Computed values

Formula  Space group  Functional  Theoretical VBM–CBM gap [eV]
Cs2In3  I4/mmm  r2SCAN meta-GGA  0.00